Calculated properties

Task: estimate the HSE06 result for V_O+H near the interface of the Hf0.5Zr0.5O2/SiO2/Si(001) stack (0.1 Å into the amorphous SiO2 from interface 2, the first interface of SiO2 with Hf0.5Zr0.5O2) (remark: one site in one model; the passivant doesn't stay bonded at the defect; its depth differs with its charge; this method missed its lab check).
Answer: isotropic hyperfine coupling constant A_iso of the 91Zr nucleus with the most spin density, charge state +2 -317.9 MHz

Task: estimate the HSE06 result for H interstitial (H_i) near the interface, o-Hf0.5Zr0.5O2(100) on a-Al2O3 (within amorphous Al2O3, 0.1 Å off interface 1, attached to 1 O in charge state q = +1, to 2 Al in charge state q = -1) (remark: one site in one model; the H stays a proton, with its electrons on the stack's own atoms; this method missed its lab check).
Answer: isotropic hyperfine coupling constant A_iso of the 91Zr nucleus with the most spin density, charge state 0 28.5 MHz